| Formula | Symmetry | Case | Functional | Remark | Surface energy σ [J m⁻²] | experimental value |
|---|---|---|---|---|---|---|
| (1 1 0) CsKSiF$_6$ surface | F$\bar{4}$3m | slab thickness = 9.1 Å | LDA | doubtful: it includes the strain energy of another functional's geometry | 0.2 | - |
| (0 1 0) VWSi$_4$ surface | Cmmm | slab thickness = 3.9 Å | PBE | doubtful: it includes the strain energy of another functional's geometry | 2.3 | - |
| (10$\bar{1}$1) rhombohedral Bi surface | - | slab thickness = 7.6 Å | PBEsol | doubtful: it includes the strain energy of another functional's geometry | 0.4 | Bi (phase not stated): mean surface energy 0.55 J/m² (523 K, approximate value) |
| (11$\bar{2}$0) InGaS$_3$ surface | R3c | slab thickness = 6.4 Å | PET-OMat-S (machine-learned potential) | - | 0.2 | - |
| (0 1 0) ordered Sn$_{0.5}$Ge$_{0.5}$O$_2$ surface | Cmmm | slab thickness = 6.6 Å | PBEsol | - | 1.0 | - |
| (1 1 0) tetragonal CuZr$_2$ surface | - | slab thickness = 4.5 Å | MACE-MPA-0 (machine-learned potential) | - | 1.5 | - |
| (11$\bar{2}$0) ordered PbS$_{0.5}$Se$_{0.5}$ surface | P3m1 | slab thickness = 10.1 Å | PBE+rVV10L | doubtful: it includes the strain energy of another functional's geometry | 0.2 | - |
| (10$\bar{1}$0) wurtzite ZnS surface | - | slab thickness = 13.1 Å | PBE | doubtful: it includes the strain energy of another functional's geometry | 0.4 | - |
| (1 1 0) zinc-blende GaP surface | - | slab thickness = 3.8 Å | PBEsol+D3(BJ) | - | 1.0 | surface energy 1.9 J/m² (zinc-blende, (110) face) |
| (11$\bar{2}$0) CrN surface | P$\bar{6}$m2 | slab thickness = 9.4 Å | vdW-DF-C09 | doubtful: it includes the strain energy of another functional's geometry | 3.4 | - |
| (0 1 0) ferroelectric NaNO$_2$ surface | - | slab thickness = 10.8 Å | r²SCAN | - | 0.4 | - |
| (11$\bar{2}$0) ordered ZnSe$_{0.5}$Te$_{0.5}$ surface | R3m | slab thickness = 8.3 Å | PBEsol | - | 0.3 | - |